* Nb₄InTe₄Se₄ (F4̄3m): r2SCAN+SOC near-Fermi-level density of states (DOS, window half-width ≈ 0.4 eV) 0.606 states/eV per atom
* Ag₄SnBi (F4̄3m), Bi-site In (In_Bi), substitution level 1/4: r2SCAN+SOC near-Fermi-level density of states (DOS, window half-width ≈ 0.4 eV) 0.327 states/eV per atom
* Ti₄RuNi₃Si₄ (Pm), Si-site Bi (Bi_Si) (site 4 of 4), substitution level 1/8: DFT-PBEsol near-Fermi-level density of states (DOS, window half-width ≈ 0.4 eV) 0.671 states/eV per atom
* Ru₃NiCu₃ (Fmm2): DFT (r2SCAN) near-Fermi-level density of states (DOS, window half-width ≈ 0.4 eV) 0.965 states/eV per atom
* YB6 (Pm-3m), F substituting for B, 1 in 24: SG4 near-Fermi-level density of states (DOS, window half-width ≈ 0.4 eV) 0.135 states/eV per atom
* Sr₂Rh₃PtGa₄ (P4̄m2), Ga-site Sn (Sn_Ga) (site 2 of 3), substitution level 1/16: r2SCAN+SOC near-Fermi-level density of states (DOS, window half-width ≈ 0.4 eV) 0.400 states/eV per atom
* Nb₅W (Cmmm): hybrid DFT (HSE06) near-Fermi-level density of states (DOS, window half-width ≈ 0.4 eV) 1.028 states/eV per atom
* Ca2Ru2O7 (I41/amd), Zn substituting for Ru, 1 in 8: BEEF-vdW near-Fermi-level density of states (DOS, window half-width ≈ 0.4 eV) 0.794 states/eV per atom